Calculated properties

r2SCAN+rVV10 shifted to the HSE06 gap predicts that C6H8Ag5N3O11S2 [C2/m] has a static index of refraction (electronic only) of 1.91, a high-frequency dielectric constant of 3.64, a refractive index n (λ = 589 nm) of 1.97, a long-wavelength birefringence of 0.108, a refractive-index anisotropy at 589 nm of 0.132 and an Abbe no. of 19. r2SCAN shifted to the HSE06 gap gives Li4GeIrO6 [C2] a static index of refraction (electronic only) of 2.28, a high-frequency dielectric constant of 5.18, a refractive index n (λ = 589 nm) of 2.11, a long-wavelength birefringence of 0.533, a refractive-index anisotropy at 589 nm of 1.407 and an optical absorption edge at 1 μm⁻¹ (direct transitions only) of 1.61 eV. r2SCAN+rVV10 shifted to the HSE06 gap gives salesite (Cu(IO3)(OH)) a static index of refraction (electronic only) of 1.99, a high-frequency dielectric constant of 3.96, a refractive index n (λ = 589 nm) of 2.04, a long-wavelength birefringence of 0.270, a refractive-index anisotropy at 589 nm of 0.297 and an Abbe no. of 27. In the lab, it shows a refractive index of 2.07 (salesite, at 589 nm, single value). r2SCAN shifted to the HSE06 gap predicts that BaIn2F8 [C2/m] has a static index of refraction (electronic only) of 1.58, a high-frequency dielectric constant of 2.49, a refractive index n (λ = 589 nm) of 1.59, a long-wavelength birefringence of 0.017, a refractive-index anisotropy at 589 nm of 0.018 and an Abbe no. of 78. r2SCAN shifted to the HSE06 gap gives Ba2Ga2O5 [Imma] a static index of refraction (electronic only) of 1.98, a high-frequency dielectric constant of 3.94, a refractive index n (λ = 589 nm) of 2.04, a long-wavelength birefringence of 0.051, a refractive-index anisotropy at 589 nm of 0.053 and an Abbe no. of 20. r2SCAN shifted to the HSE06 gap gives SrVTeO6 [P312] a static index of refraction (electronic only) of 1.92, a high-frequency dielectric constant of 3.67, a refractive index n (λ = 589 nm) of 1.97, a long-wavelength birefringence of 0.134, a refractive-index anisotropy at 589 nm of 0.169 and an Abbe no. of 21. r2SCAN+rVV10 shifted to the HSE06 gap predicts that Rb3LaTb2Se6 [C2/m] has a static index of refraction (electronic only) of 2.25, a high-frequency dielectric constant of 5.08, a refractive index n (λ = 589 nm) of 2.40, a long-wavelength birefringence of 0.112, a refractive-index anisotropy at 589 nm of 0.153 and an Abbe no. of 11. r2SCAN shifted to the HSE06 gap gives Ba6EuCl2F12 [P-6] a static index of refraction (electronic only) of 1.59, a high-frequency dielectric constant of 2.52, a refractive index n (λ = 589 nm) of 1.60, a long-wavelength birefringence of 0.004, a refractive-index anisotropy at 589 nm of 0.005 and an Abbe no. of 64. r2SCAN shifted to the HSE06 gap gives RbKCl2F2 [I4mm] a static index of refraction (electronic only) of 1.65, a high-frequency dielectric constant of 2.73, a refractive index n (λ = 589 nm) of 1.69, a long-wavelength birefringence of 0.532, a refractive-index anisotropy at 589 nm of 0.614 and an optical absorption edge at 1 μm⁻¹ (direct transitions only) of 4.97 eV. r2SCAN shifted to the HSE06 gap gives K2ScIO6 [R-3m] a static index of refraction (electronic only) of 1.80, a high-frequency dielectric constant of 3.24, a refractive index n (λ = 589 nm) of 1.83, a long-wavelength birefringence of 0.052, a refractive-index anisotropy at 589 nm of 0.058 and an Abbe no. of 39. r2SCAN+rVV10 shifted to the HSE06 gap predicts that SbOSe [C2] has a static index of refraction (electronic only) of 2.73, a high-frequency dielectric constant of 7.46, a refractive index n (λ = 589 nm) of 3.29, a long-wavelength birefringence of 0.174, a refractive-index anisotropy at 589 nm of 0.509 and an optical absorption edge at 1 μm⁻¹ (direct transitions only) of 2.03 eV. r2SCAN+rVV10 shifted to the HSE06 gap predicts that C10H24ClGaN2O2 [P-1] has a static index of refraction (electronic only) of 1.59, a high-frequency dielectric constant of 2.53, a refractive index n (λ = 589 nm) of 1.60, a long-wavelength birefringence of 0.030, a refractive-index anisotropy at 589 nm of 0.033 and an Abbe no. of 62. r2SCAN+U shifted to the HSE06 gap gives CaAcMo2O8 [I-4] a static index of refraction (electronic only) of 2.16, a high-frequency dielectric constant of 4.68, a refractive index n (λ = 589 nm) of 2.16, a long-wavelength birefringence of 0.044, a refractive-index anisotropy at 589 nm of 0.110 and an optical absorption edge at 1 μm⁻¹ (direct transitions only) of 1.46 eV. r2SCAN shifted to the HSE06 gap gives Ca3HfSi2O9 [P21/c] a static index of refraction (electronic only) of 1.73, a high-frequency dielectric constant of 3.00, a refractive index n (λ = 589 nm) of 1.75, a long-wavelength birefringence of 0.015, a refractive-index anisotropy at 589 nm of 0.016 and an Abbe no. of 58. r2SCAN+U shifted to the HSE06 gap gives Rb2UCl5F [Cm] a static index of refraction (electronic only) of 1.63, a high-frequency dielectric constant of 2.66, a refractive index n (λ = 589 nm) of 1.65, a long-wavelength birefringence of 0.024, a refractive-index anisotropy at 589 nm of 0.026 and an Abbe no. of 39. r2SCAN+rVV10 shifted to the HSE06 gap gives Cs4CuAuAs2 [C2/m] a static index of refraction (electronic only) of 2.60, a high-frequency dielectric constant of 6.77, a refractive index n (λ = 589 nm) of 3.16, a long-wavelength birefringence of 0.466, a refractive-index anisotropy at 589 nm of 1.074 and an optical absorption edge at 1 μm⁻¹ (direct transitions only) of 1.72 eV.